First-principles data

- V2Zn (space group P21/m, no. 11): r2SCAN meta-GGA cell volume per atom 14 Å^3/atom
- CaLa2Pd4As4 (space group Pmmm, no. 47): r2SCAN meta-GGA 5d-projected electron count per La site in the occupied bands 2.1, occupied La 5d band centre relative to E_F -2.97 eV, 4f-projected electron count per La site in the occupied bands 0.2, occupied La 4f band centre relative to E_F -2.20 eV, 4d-projected electron count per Pd site in the occupied bands 9.2, occupied Pd 4d band centre relative to E_F -3.53 eV
- ScO (space group P63/mmc, no. 194): r2SCAN meta-GGA plasma energy 4.36 eV, square root of the mean-square Fermi velocity 5.32 ×10⁵ m/s, bulk resistivity × electron mean free path 14.1 ×10⁻¹⁶ Ω m², min. plasma freq. 2.99 eV, plasma frequency along the direction where it is highest 6.25 eV, best-axis ρλ 6.89 ×10⁻¹⁶ Ω m²
- Y6AsTe3Se2 (space group C2/m, no. 12): r²SCAN+rVV10 mean atoms-in-molecules (AIM) basin volume for Y 16.6 Å3, mean atoms-in-molecules (AIM) basin volume for As 33.7 Å3, mean atoms-in-molecules (AIM) basin volume for Te 40.1 Å3, mean atoms-in-molecules (AIM) basin volume for Se 31.9 Å3
- MgPt2 (space group C2/m, no. 12): r2SCAN meta-GGA electronic density of states N(E_F) with SO coupling 0.57 per eV per atom, cohesive energy E_c including the spin-orbit interaction 4.67 eV per atom
- C7H8CuIN2O (space group P-1, no. 2): r²SCAN+rVV10 m_e* at 2° from [101] 1.3 m0, m_e* at 10° from [10−1] 11 m0, effective electron mass at 5° to the b* axis 17 m0
- C3H3Br2Cu2N3 (space group P63mc): r²SCAN+rVV10 electron effective mass in the ab plane 41 m0, electron m* (∥ c) 13 m0
- MgV2O2F6 (space group P1, no. 1): r²SCAN+U valence band effective density of states N_v at 300 K 2e+21 per cm³, splitting between the top valence band and the next same-spin band 0.08 eV, depth of the opposite-spin valence-band top below the VBM 2.13 eV